Calculated properties

Task: estimate the HSE06 result for Li on Mo's site in 2H-MoSe2 in P63/mmc.
Answer: highest stable charge q 0.00 e and q_min (lowest stable charge state) -2 e